HoMoB<sub>4</sub> (space group Pbam, #55), silicon substitutional on boron, 4h site at (0.21, 0.81, 0.5)
functional: r²SCAN with HSE06 band edges
remark: further charges may be stable; 4f levels left out
transition level ε(+/0) measured from the VBM: 0.50 eV
transition level ε(+/0) measured down from the CBM: 0.01 eV

Mg<sub>2</sub>B<sub>2</sub>O<sub>5</sub> (space group P-1, #2), carbon substitutional on oxygen, 2i site at (0.06, 0.86, 0.3)
functional: HSE06
remark: further charges may be stable
transition level ε(0/-) measured from the VBM: 3.12 eV
transition level ε(0/-) measured down from the CBM: 4.05 eV
transition level ε(-/2-) measured from the VBM: 5.40 eV
transition level ε(-/2-) measured down from the CBM: 1.77 eV